Simulation summary

Compound; Symmetry; Case; Method; Remark; Result
cubic Mo2Ir; No. 225; P = 3 GPa; SCAN; -; "electronic density of states near the Fermi level (within about 0.2 eV) 0.798 states/eV per atom; ⟨v_F⟩ 4.178 10⁵ m/s"
B2 MgPd; -; ε_[001] = +3%, uniaxial; LAK; -; "electronic density of states near the Fermi level (within about 0.2 eV) 0.394 states/eV per atom; ⟨v_F⟩ 6.562 10⁵ m/s; axial stress under uniaxial loading (tensile positive) -0.702 GPa"
orthorhombic Ti3CoPd2Ge3; No. 38; -; PBEsol; -; electronic density of states near the Fermi level (within about 0.2 eV) 0.780 states/eV per atom
orthorhombic VTaSi2; No. 47; -; LAK; -; "electronic density of states near the Fermi level (within about 0.2 eV) 0.517 states/eV per atom; ⟨v_F⟩ 6.011 10⁵ m/s"
hexagonal boron nitride; No. 187; starting prototype: WC; GFN1-xTB (tight binding); -; "electronic density of states near the Fermi level (within about 0.2 eV) 0.332 states/eV per atom; ⟨v_F⟩ 4.951 10⁵ m/s; ΔE (vs. P-6m2 phase) 2370 meV/atom"
tetragonal Nd2CuS4; No. 139; -; PBEsol; doubtful; "electronic density of states near the Fermi level (within about 0.2 eV) 0.882 states/eV per atom; spin polarization around the Fermi energy 76.90 %"
tetragonal MnCo6Pt; No. 123; ε_[110] = +2%, uniaxial; PBEsol; doubtful; "electronic density of states near the Fermi level (within about 0.2 eV) 1.151 states/eV per atom; spin polarization around the Fermi energy -56.35 %; largest local magnetic moment (spin contribution) 2.539 μB; E(ε) − E(0) 4.721 meV/atom; axial stress under uniaxial loading (tensile positive) 6.422 GPa"
tetragonal WMoSi4; No. 123; -; r2SCAN; -; electronic density of states near the Fermi level (within about 0.2 eV) 0.074 states/eV per atom